attack of HF2⁻, accompanied by NH4⁺, that cleaves the Si–N bond of Si(CH3)3-NHSiH3 (a molecular model of SiCN) in water, 3 more waters included explicitly, 1 mol dm⁻³ etchant with its components already associated, proceeds directly with no adduct / PBE0-D3(BJ)/SMD//B3LYP-D4 (remark: this method missed its lab check; ωB97M-V's Si-N barriers are far below those from measured etch rates) / largest free energy barrier at 25 °C measured from the reactants or any preceding minimum: 67.2 kJ mol⁻¹ / log10 of the reaction rate per bond in 1/s from the Eyring equation at 25 °C with the preassociated etchant complex at 1 M: 1.0
corundum (Al2O3), Al-site Si next to Al-site Si, charge +1, spin 1/2, about C1 symmetry, nucleus: Si with 6 O at 1.70 to 1.89 Å, part of the defect, 3.77 Å from the atom with the most spin / HSE06 (remark: this charge is never the stable one; the isotropic part lacks core polarization) / ²⁹Si HFC Axx (principal value of smallest magnitude): -27.0 MHz / intermediate-magnitude principal value of the ²⁹Si hyperfine tensor: -27.5 MHz / ²⁹Si A-tensor eigenvalue of greatest magnitude: -30.8 MHz
amorphous In-Ga-Zn oxide (In:Ga:Zn = 10:1:1), Ga atom (neighbours O at 1.83, 1.84 and 1.85 Å; H at 1.68 Å; nearest metal In at 2.89 Å; 1.68 Å from the defect) at an O vacancy holding two H (charge +2; as one H on metal and a hydroxyl; the missing O was bonded to 2 In and 1 Ga; nearest metals Ga at 1.8 Å, In at 2.0 Å, In at 2.3 Å, In at 3.2 Å and In at 3.5 Å) / r2SCAN (remark: not checked against measurements; a learned potential made the glass; without the cell's charged background, about 0.2 eV higher per unit of positive charge; with the core hole its sign may differ) / Ga 1s BE shift (initial state only) vs. mean Ga BE of the defect-free film: 0.72 eV / change in the atom's initial-state Ga 1s binding energy on introducing the defect: 0.68 eV
antipolar Pbca phase of Hf0.5Zr0.5O2 with Ba substituted on 3.12% of the cation sites and 1.56% of the O sites vacant for charge compensation, Zr16Hf15BaO63 SQS supercell, one configuration, matched to the polar phase's (111) plane at -1% biaxial strain, own lowest-energy orientation / r2SCAN+rVV10 (remark: not checked against measurements) / energy difference from the polar Pca2_1 film, E − E_film(Pca2_1): -22.7 meV per formula unit
2×1-reconstructed Si(001), otherwise H-terminated, reaction GeH3SiH3(g) → GeH2SiH3* + H* (dissociative adsorption) at neighbouring atoms of two dimers in one row (bare Si and bare Si), periodic surface cell, 2.36 nm² / transition-state theory on RPBE//r2SCAN+rVV10 (remark: r2SCAN+rVV10 missed its lab check on barriers) / common logarithm of the barrier-crossing frequency per free site, in s⁻¹, from the gas at 1 Torr and 400 °C: 0.8 / common logarithm of the barrier-crossing frequency per free site, in s⁻¹, from the gas at 1 Torr and 600 °C: 1.0 / common logarithm of the barrier-crossing frequency per free site, in s⁻¹, from the gas at 1 Torr and 800 °C: 1.1 / common logarithm of the barrier-crossing frequency per free site, in s⁻¹, from the gas at 1 Torr and 1000 °C: 1.3
TaN (space group P-6m2), N-site Pt / r2SCAN / Pt Bader charge: -1.22 e / local magnetic moment on Pt: 0 μ_B / V_rel: 18.0 Å3 / shortest Pt-Ta interatomic distance: 2.41 angstrom / shortest Pt-N interatomic distance: 2.96 angstrom
amorphous In-Ga-Zn oxide (In:Ga:Zn = 2:1:2), Zn atom (bonded to 4 O; 3.44 Å from the defect) at an O vacancy with one H 2.9 Å away (charge -1; as H on metal; the missing O was bonded to 2 Ga and 1 Zn; the metals nearest to the vacant site are In at 2.1 Å, In at 2.1 Å, Zn at 2.2 Å, Zn at 3.3 Å and Ga at 3.4 Å) / LAK on r2SCAN geometries (remark: such values missed their lab check; a learned potential made the glass; it may ionize in a larger cell; metals trap two of the electrons, and in HSE06 such forms are almost never as stable as charge +1; includes a lasting rearrangement of the glass) / C_Q (e²qQ/h) of ⁶⁷Zn: 35.9 MHz
Cu3Al (space group Pmmn), freestanding [001]-oriented nanowire, 0.64 nm in diameter,, 12-atom periodic unit of composition Al3Cu9, a shorter than b / r2SCAN (remark: this method missed its lab check on elements' work functions; partly reconstructed from the ideal cut) / WF: 4.09 eV
HfO2, lattice O atom given an initial recoil energy, m-phase (baddeleyite, a < b < c, β = 99°), PKA coordinated by 3 Hf, 192 atoms, T = 0 K, recoil along [0.28 -0.91 -1] at 45° to a bonded-neighbour direction, passing 0.3 Å from the O atom 2.5 Å downrange, one trajectory, E_PKA = 39.1 eV / r2SCAN (remark: not checked against measurements) / stored defect energy after relaxation: 5.08 eV
gas-phase PH3 activation by RhCl3 through oxidative addition to yield RhH(PH2)Cl3 / PBE0-D3(BJ)//ωB97X-D3(BJ) (remark: the same calculation in ωB97M-V missed its lab check on transition metals' reaction enthalpies; a ground state's spin is unsure; a species has a lower, rearranged form; the bond is only partly broken in the product) / 298 K reaction enthalpy: -42.5 kJ mol⁻¹
hexagonal La2O3, La-site Zn, charge -2, spin 1/2, about Cs symmetry, nucleus: Zn with 3 O at 2.13 to 2.14 Å, part of the defect and with the most spin / HSE06 (remark: this charge is never the stable one; the isotropic part lacks core polarization) / principal component of A(⁶⁷Zn) with the smallest absolute value: 837 MHz / principal component of A(⁶⁷Zn) with the second-largest absolute value: 837 MHz / zinc-67 hyperfine interaction along the principal axis of strongest coupling: 864 MHz
α-quartz SiO2(0001) slab with geminal silanols at 9.7 per nm², loss peak (mostly the O-H stretch of hydrogen-bonded OH bonded to Si) in the infrared difference spectrum (after less before, reacting groups only, field normal to the surface, 20 cm-1 line width) of the step O-H* + HfCl4 → O-HfCl3* + HCl, supercell cross-section 1.4 nm² / r2SCAN+rVV10 (remark: not checked against measurements; the product may have lower forms) / IR band strength lost per cell, taken as that of one line with the same peak amplitude: 23 km/mol
amorphous In-Ga-Zn oxide (In:Ga:Zn = 1:3:2), O atom (bonded to 2 In and 1 Ga; 3.19 Å from the defect) at an O vacancy (charge +2; the missing O was bonded to 2 In, 1 Ga and 1 Zn; nearest metals Zn at 2.2 Å, In at 2.3 Å, In at 2.3 Å, Ga at 2.9 Å and Ga at 3.2 Å) / r2SCAN (remark: not checked against measurements; a learned potential made the glass; without the cell's charged background, about 0.2 eV higher per unit of positive charge; with the core hole its sign may differ) / O 1s BE shift (initial state only) vs. mean O BE of the defect-free film: 0.20 eV / change in the atom's initial-state O 1s binding energy on introducing the defect: 0.19 eV
the reaction HCl* → Cl* + H* on Si-terminated Mo3Si(110) precovered with 11.8 N per nm², 1.35 nm² cell / optB88-vdW//rev-vdW-DF2 (remark: not checked against measurements; the surface itself rearranges; the layer rearranges into a lower form than its reference; an adsorbed state may be short-lived; the layer rearranges into a higher form than its reference, and a lower one may exist; the layer has a lower arrangement that the search missed; may include a further rebuilding of the surface) / reaction energy at infinite separation of the adsorbed species: -3.16 eV
(V_O + H) near the interface of amorphous SiO2 with overlying monoclinic HfO2(001), 5.9 Å from interface 1 in m-HfO2 / HSE06 (remark: one site in one model; a metastable level; the passivant doesn't stay bonded at the defect; its depth differs with its charge; this method missed its lab check) / (+3/+2) charge transition level above the VBM of monoclinic HfO2: 3.47 eV / (+2/+1) charge transition level above the VBM of monoclinic HfO2: 1.07 eV
RuAl (space group Pm-3m), Zr on Ru's site / RPBE on r2SCAN geometries (remark: not checked against measurements) / defect formation energy of dissolved Zr, chemical potentials fixed by bulk Zr and bulk Ru: 0.41 eV
interstitial N in the subsurface region of the Mo/Si-terminated tetragonal MoSi2(110) surface, most favorable subsurface site in the top 2.15 Å for the most weakly adsorbed atom at a coverage of 9.3 N atoms per nm² (5 per supercell), the rest left on the surface / rev-vdW-DF2 (remark: the layer reconstructs the surface, and other reconstructions may be lower; a whole plane shifted sideways, so it may depend on the slab's size) / Δz of N from the topmost clean-surface atoms (positive outward): -0.20 angstrom / d_min(N–Si): 1.81 angstrom / d_min(N–Mo): 2.15 angstrom / nearest-neighbor N–N distance between this atom and the rest of the layer: 2.48 angstrom / q_Bader(N): -1.87 e
near-interface Ge dangling bond with three Ge back-bonds at Al2O3/Ge(001), 0.7 Å into the Ge from interface 1, the upper (001) face of Ge against Al2O3, total charge 0, reaction: among the atoms of Ge• + HCl, a step that breaks Ge-Ge, O-H and O-Al and forms Ge-H and Ge-Cl / HISS (remark: one path at one site in one model; a more direct path may be much lower; not checked against measurements) / activation energy of the reverse reaction: 0.64 eV
Pd2Si (space group P-62m), Pd-site Co, lowest-energy inequivalent site / r2SCAN (remark: not checked against measurements) / defect formation energy of dissolved Co, chemical potentials fixed by bulk Co and bulk Pd: 0.98 eV
the reaction Al(CH3)2Cl* → Al(CH3)2* + Cl* on Al/Ni-terminated NiAl(110) precovered with 2.4 dmap per nm², 1.64 nm² cell, dmap: 1-dimethylamino-2-propoxide / optB88-vdW//rev-vdW-DF2 (remark: the same calculation in rev-vdW-DF2 missed its lab check on clean surfaces' barriers; the layer has a lower arrangement that the search missed) / reaction barrier measured from the adsorbed reactant: 0.28 eV
wurtzite GaN (space group P63mc), Ga-site In next to the N vacancy, lowest-energy structure taken separately for each charge / r2SCAN (remark: one charge would lose its carrier to a band; not checked against measurements) / trap level Et − Ev (+2/+1): -0.53 eV / ∂(ε(+2/+1) − E_VBM)/∂P: -37 meV/GPa / pressure dependence of the (+2/+1) level depth below EC, d(EC − ET)/dP: 72 meV/GPa
H-terminated Ge(110) (one H per surface Ge atom), etch step (*Ge)GeF3 + H2O(g) → *GeH + GeF3(OH)(g) (H2O breaking the last Ge-Ge back bond; once the site has reacted with 2 HF), supercell cross-section 1.36 nm² / r2SCAN+rVV10 (remark: its k-points omit Γ, so the gap may be too wide; may include the relief of strain in an etched pit; other bonds change too) / E_HOMO of the reacted slab (E_vac = 0, any gas product removed): -5.01 eV / lowest unoccupied energy level of the slab relative to vacuum after the reaction step and removal of any gaseous product: -2.83 eV
polar orthorhombic (Pca2_1) HfO2, La on 3.12% of cation sites, Y on 3.12% of cation sites, compensating O vacancies on 1.56% of O sites, mechanically free, single Hf30LaYO63 SQS, monodomain, long axis as 1, polarization as 3, sign of P taken from the fluorite reference / PBEsol (remark: not checked against measurements) / piezoelectric tensor component e33: -1.41 C/m2 / piezoelectric tensor component e31: -1.40 C/m2 / piezoelectric tensor component e32: -1.51 C/m2 / piezoelectric tensor component e15: -0.21 C/m2 / piezoelectric tensor component e24: 0.62 C/m2
SiF3CH3 on Si-terminated Mo5Si3(110) / rev-vdW-DF2 (remark: this method missed its lab check on binding energies) / free energy of adsorption with harmonic vibrational contributions at 200 °C and 10 Pa: 0.83 eV / free energy of adsorption with harmonic vibrational contributions at 300 °C and 10 Pa: 1.05 eV / free energy of adsorption with harmonic vibrational contributions at 400 °C and 10 Pa: 1.27 eV